When monoclinic Y5Sr in Cm, No. 8 is calculated with r²SCAN, the mean Bader basin volume (Sr) is 25.0 Å³ and the mean Bader basin volume (Y) is 38.1 Å³. When tetragonal RhNi3La2P4 in P-4m2, No. 115 is calculated with r²SCAN, the mean Bader basin volume (La) is 19.1 Å³, the mean Bader basin volume (Ni) is 12.0 Å³, the mean Bader basin volume (Rh) is 16.9 Å³ and the mean Bader basin volume (P) is 16.8 Å³. We ran r²SCAN on cubic PtPd6Mg in Fm-3m, No. 225 and found that its mean Bader basin volume (Mg) is 5.3 Å³, its mean Bader basin volume (Pd) is 16.2 Å³ and its mean Bader basin volume (Pt) is 17.0 Å³. We ran r²SCAN on monoclinic TaTi4Bi7O21 in C2, No. 5 and found that its mean Bader basin volume (Bi) is 17.8 Å³, its mean Bader basin volume (Ti) is 7.1 Å³, its mean Bader basin volume (Ta) is 9.2 Å³ and its mean Bader basin volume (O) is 12.8 Å³.